At the HSE06 on r2SCAN geometries level, a Ga atom (bonded to 5 O; 2.91 Å from the defect) at an O vacancy holding two H (charge +2; as one H on metal and a hydroxyl; the missing O was bonded to 2 In and 1 Zn; nearest metals In at 2.0 Å, In at 2.3 Å, Zn at 2.7 Å, Ga at 3.4 Å and Ga at 3.6 Å) in InGaZnO4 (amorphous) (remark: such values missed their lab check; a learned potential made the glass; the structure isn't a minimum in HSE06) shows a quadrupole coupling C_Q of ⁷¹Ga of 7.7 MHz.